compound; system; method; remark; result
gas-phase reaction Ca(EtCp)2 → Ca(EtCp) + EtCp; -; a collision-limit estimate on CCSD(T)//PBE0-D3(BJ); not checked against measurements; "log10 of an upper bound on the high-pressure rate constant in s⁻¹ at 200 °C -23.0; log10 of an upper bound on the high-pressure rate constant in s⁻¹ at 300 °C -15.4; log10 of an upper bound on the high-pressure rate constant in s⁻¹ at 400 °C -10.1"
gas-phase reaction GaBr3(AsH3) → GaBr3 + AsH3; -; a collision-limit estimate on ωB97M-V//PBE0-D3(BJ); not checked against measurements; log10 of an upper bound on the high-pressure rate constant in s⁻¹ at 200 °C 12.2
gas-phase reaction Ge(NH2)(NMe2)3 → Ge(NMe2)3 + NH2; -; a collision-limit estimate on PBE0-D3(BJ); not checked against measurements; "log10 of an upper bound on the high-pressure rate constant in s⁻¹ at 200 °C -18.9; log10 of an upper bound on the high-pressure rate constant in s⁻¹ at 300 °C -12.3; log10 of an upper bound on the high-pressure rate constant in s⁻¹ at 400 °C -7.8"
the gas-phase reaction CFCl3 → CCl3 + F; -; a collision-limit estimate on ωB97M(2)//PBE0-D3(BJ); not checked against measurements; "log10 of an upper bound on the high-pressure rate constant in s⁻¹ at 200 °C -30.5; log10 of an upper bound on the high-pressure rate constant in s⁻¹ at 300 °C -22.1; log10 of an upper bound on the high-pressure rate constant in s⁻¹ at 400 °C -16.2"
gas-phase reaction Ge(NEt2)4 → Ge(NEt2)3 + NEt2; -; a collision-limit estimate on PBE0-D3(BJ); not checked against measurements; "log10 of an upper bound on the high-pressure rate constant in s⁻¹ at 200 °C -9.5; log10 of an upper bound on the high-pressure rate constant in s⁻¹ at 300 °C -4.1; log10 of an upper bound on the high-pressure rate constant in s⁻¹ at 400 °C -0.3"
gas-phase reaction VCl3(OiPr) → VCl3 + OiPr; -; a collision-limit estimate on CCSD(T)//PBE0-D3(BJ); "not checked against measurements; the program warned about an electronic state"; "log10 of an upper bound on the high-pressure rate constant in s⁻¹ at 200 °C -20.8; log10 of an upper bound on the high-pressure rate constant in s⁻¹ at 300 °C -13.8; log10 of an upper bound on the high-pressure rate constant in s⁻¹ at 400 °C -8.8"
gas-phase reaction Cu(hfac)(OH2) → Cu(hfac) + H2O; hfac: hexafluoroacetylacetonato; a collision-limit estimate on r2SCAN-D4//PBE0-D3(BJ); not checked against measurements; "log10 of an upper bound on the high-pressure rate constant in s⁻¹ at 200 °C 6.2; log10 of an upper bound on the high-pressure rate constant in s⁻¹ at 300 °C 8.0; log10 of an upper bound on the high-pressure rate constant in s⁻¹ at 400 °C 9.3"
the gas-phase reaction WI3 → WI2 + I; -; a collision-limit estimate on CCSD(T)//PBE0-D3(BJ); not checked against measurements; "log10 of an upper bound on the high-pressure rate constant in s⁻¹ at 200 °C -15.4; log10 of an upper bound on the high-pressure rate constant in s⁻¹ at 300 °C -9.7; log10 of an upper bound on the high-pressure rate constant in s⁻¹ at 400 °C -5.7"
the gas-phase reaction Y(NHMe)3 → Y(NHMe)2 + NHMe; -; a collision-limit estimate on ωB97M-V//PBE0-D3(BJ); not checked against measurements; "log10 of an upper bound on the high-pressure rate constant in s⁻¹ at 200 °C -22.4; log10 of an upper bound on the high-pressure rate constant in s⁻¹ at 300 °C -15.2; log10 of an upper bound on the high-pressure rate constant in s⁻¹ at 400 °C -10.1"
gas-phase reaction HfH(NMe2)3 → HfH(NMe2)2 + NMe2; -; a collision-limit estimate on r2SCAN-D4//PBE0-D3(BJ); not checked against measurements; "log10 of an upper bound on the high-pressure rate constant in s⁻¹ at 200 °C -22.2; log10 of an upper bound on the high-pressure rate constant in s⁻¹ at 300 °C -14.8; log10 of an upper bound on the high-pressure rate constant in s⁻¹ at 400 °C -9.7"
gas-phase reaction [Al(iPr)3]2 → 2 Al(iPr)3; -; a collision-limit estimate on ωB97M-V//PBE0-D3(BJ); not checked against measurements; log10 of an upper bound on the high-pressure rate constant in s⁻¹ at 200 °C 12.8
gas-phase reaction WF6(NH3) → WF6 + NH3; -; a collision-limit estimate on PBE0-D3(BJ); not checked against measurements; "log10 of an upper bound on the high-pressure rate constant in s⁻¹ at 200 °C 12.1; log10 of an upper bound on the high-pressure rate constant in s⁻¹ at 300 °C 13.0"
gas-phase reaction Co(acnac)3 → Co(acnac)2 + acnac; acnac: 4-methylamino-3-penten-2-onato; a collision-limit estimate on PBE0-D3(BJ); "not checked against measurements; the functionals disagree widely; a ground state's spin is unsure"; "log10 of an upper bound on the high-pressure rate constant in s⁻¹ at 200 °C 8.0; log10 of an upper bound on the high-pressure rate constant in s⁻¹ at 300 °C 10.7; log10 of an upper bound on the high-pressure rate constant in s⁻¹ at 400 °C 12.7"
gas-phase reaction Hf(vinyl)Cl3 → HfCl3 + vinyl; -; a collision-limit estimate on r2SCAN-D4//PBE0-D3(BJ); not checked against measurements; "log10 of an upper bound on the high-pressure rate constant in s⁻¹ at 200 °C -18.6; log10 of an upper bound on the high-pressure rate constant in s⁻¹ at 300 °C -12.2; log10 of an upper bound on the high-pressure rate constant in s⁻¹ at 400 °C -7.7"
gas-phase reaction ReO3Br → ReO3 + Br; -; a collision-limit estimate on ωB97M-V//PBE0-D3(BJ); not checked against measurements; "log10 of an upper bound on the high-pressure rate constant in s⁻¹ at 200 °C -18.8; log10 of an upper bound on the high-pressure rate constant in s⁻¹ at 300 °C -12.6; log10 of an upper bound on the high-pressure rate constant in s⁻¹ at 400 °C -8.2"
gas-phase reaction WO(NMe2)4 → WO(NMe2)3 + NMe2; -; a collision-limit estimate on PBE0-D3(BJ); not checked against measurements; "log10 of an upper bound on the high-pressure rate constant in s⁻¹ at 200 °C -1.9; log10 of an upper bound on the high-pressure rate constant in s⁻¹ at 300 °C 2.0; log10 of an upper bound on the high-pressure rate constant in s⁻¹ at 400 °C 4.6"
gas-phase reaction ScCl3(NMe3) → ScCl3 + NMe3; -; a collision-limit estimate on ωB97M(2)//PBE0-D3(BJ); not checked against measurements; "log10 of an upper bound on the high-pressure rate constant in s⁻¹ at 200 °C -1.8; log10 of an upper bound on the high-pressure rate constant in s⁻¹ at 300 °C 1.7; log10 of an upper bound on the high-pressure rate constant in s⁻¹ at 400 °C 4.2"
gas-phase reaction Hf(NMe2)3(OMe) → Hf(NMe2)3 + OMe; -; a collision-limit estimate on CCSD(T)//PBE0-D3(BJ); not checked against measurements; "log10 of an upper bound on the high-pressure rate constant in s⁻¹ at 200 °C -38.2; log10 of an upper bound on the high-pressure rate constant in s⁻¹ at 300 °C -28.3; log10 of an upper bound on the high-pressure rate constant in s⁻¹ at 400 °C -21.3"
gas-phase reaction In(CH2tBu)Cl2 → InCl2 + CH2tBu; -; a collision-limit estimate on PBE0-D3(BJ); not checked against measurements; "log10 of an upper bound on the high-pressure rate constant in s⁻¹ at 200 °C -7.2; log10 of an upper bound on the high-pressure rate constant in s⁻¹ at 300 °C -2.4; log10 of an upper bound on the high-pressure rate constant in s⁻¹ at 400 °C 1.0"
gas-phase reaction Mo(NtBu)2(StBu)2 → Mo(NtBu)2(StBu) + StBu; -; a collision-limit estimate on PBE0-D3(BJ); not checked against measurements; "log10 of an upper bound on the high-pressure rate constant in s⁻¹ at 200 °C -16.0; log10 of an upper bound on the high-pressure rate constant in s⁻¹ at 300 °C -9.5; log10 of an upper bound on the high-pressure rate constant in s⁻¹ at 400 °C -5.0"
gas-phase reaction YCp2(NiPr2) → YCp2 + NiPr2; -; a collision-limit estimate on ωB97M(2)//PBE0-D3(BJ); not checked against measurements; "log10 of an upper bound on the high-pressure rate constant in s⁻¹ at 200 °C -18.3; log10 of an upper bound on the high-pressure rate constant in s⁻¹ at 300 °C -11.4; log10 of an upper bound on the high-pressure rate constant in s⁻¹ at 400 °C -6.6"
gas-phase reaction HfEtCl3 → HfEtCl2 + Cl; -; a collision-limit estimate on ωB97M(2)//PBE0-D3(BJ); not checked against measurements; "log10 of an upper bound on the high-pressure rate constant in s⁻¹ at 200 °C -40.7; log10 of an upper bound on the high-pressure rate constant in s⁻¹ at 300 °C -30.6; log10 of an upper bound on the high-pressure rate constant in s⁻¹ at 400 °C -23.5"
gas-phase reaction InCl2(NEt2) → InCl2 + NEt2; -; a collision-limit estimate on CCSD(T)//PBE0-D3(BJ); not checked against measurements; "log10 of an upper bound on the high-pressure rate constant in s⁻¹ at 200 °C -7.2; log10 of an upper bound on the high-pressure rate constant in s⁻¹ at 300 °C -2.6; log10 of an upper bound on the high-pressure rate constant in s⁻¹ at 400 °C 0.7"
gas-phase reaction [LuEt3]2 → 2 LuEt3; -; a collision-limit estimate on r2SCAN-D4//PBE0-D3(BJ); not checked against measurements; "log10 of an upper bound on the high-pressure rate constant in s⁻¹ at 200 °C -4.1; log10 of an upper bound on the high-pressure rate constant in s⁻¹ at 300 °C 0.0; log10 of an upper bound on the high-pressure rate constant in s⁻¹ at 400 °C 2.9"
gas-phase reaction SiH2F2 → SiHF2 + H; -; a collision-limit estimate on r2SCAN-D4//PBE0-D3(BJ); not checked against measurements; "log10 of an upper bound on the high-pressure rate constant in s⁻¹ at 200 °C -25.0; log10 of an upper bound on the high-pressure rate constant in s⁻¹ at 300 °C -17.7; log10 of an upper bound on the high-pressure rate constant in s⁻¹ at 400 °C -12.5"
gas-phase reaction AlFCl2 → AlFCl + Cl; -; a collision-limit estimate on CCSD(T)//PBE0-D3(BJ); not checked against measurements; "log10 of an upper bound on the high-pressure rate constant in s⁻¹ at 200 °C -36.0; log10 of an upper bound on the high-pressure rate constant in s⁻¹ at 300 °C -26.8; log10 of an upper bound on the high-pressure rate constant in s⁻¹ at 400 °C -20.3"
gas-phase reaction GeI → Ge + I; -; a collision-limit estimate on r2SCAN-D4//PBE0-D3(BJ); "not checked against measurements; spin-orbit coupling is treated only roughly"; "log10 of an upper bound on the high-pressure rate constant in s⁻¹ at 200 °C -16.9; log10 of an upper bound on the high-pressure rate constant in s⁻¹ at 300 °C -11.5; log10 of an upper bound on the high-pressure rate constant in s⁻¹ at 400 °C -7.6"
gas-phase reaction Zr(vinyl)4 → Zr(vinyl)3 + vinyl; -; a collision-limit estimate on PBE0-D3(BJ); not checked against measurements; "log10 of an upper bound on the high-pressure rate constant in s⁻¹ at 200 °C -14.3; log10 of an upper bound on the high-pressure rate constant in s⁻¹ at 300 °C -8.5; log10 of an upper bound on the high-pressure rate constant in s⁻¹ at 400 °C -4.4"
gas-phase reaction Zn(C5Me5)2 → Zn(C5Me5) + C5Me5; -; a collision-limit estimate on ωB97M-V//PBE0-D3(BJ); not checked against measurements; "log10 of an upper bound on the high-pressure rate constant in s⁻¹ at 200 °C -5.3; log10 of an upper bound on the high-pressure rate constant in s⁻¹ at 300 °C -0.8; log10 of an upper bound on the high-pressure rate constant in s⁻¹ at 400 °C 2.4"
gas-phase reaction [Be(OiPr)2]2 → 2 Be(OiPr)2; -; a collision-limit estimate on ωB97M(2)//PBE0-D3(BJ); not checked against measurements; "log10 of an upper bound on the high-pressure rate constant in s⁻¹ at 200 °C -4.8; log10 of an upper bound on the high-pressure rate constant in s⁻¹ at 300 °C -0.1; log10 of an upper bound on the high-pressure rate constant in s⁻¹ at 400 °C 3.1"
gas-phase reaction BEt → B + Et; -; a collision-limit estimate on CCSD(T)//PBE0-D3(BJ); not checked against measurements; "log10 of an upper bound on the high-pressure rate constant in s⁻¹ at 200 °C -22.2; log10 of an upper bound on the high-pressure rate constant in s⁻¹ at 300 °C -15.3; log10 of an upper bound on the high-pressure rate constant in s⁻¹ at 400 °C -10.5"
gas-phase reaction ZnH(CF3) → ZnH + CF3; -; a collision-limit estimate on r2SCAN-D4//PBE0-D3(BJ); not checked against measurements; "log10 of an upper bound on the high-pressure rate constant in s⁻¹ at 200 °C -13.5; log10 of an upper bound on the high-pressure rate constant in s⁻¹ at 300 °C -8.1; log10 of an upper bound on the high-pressure rate constant in s⁻¹ at 400 °C -4.3"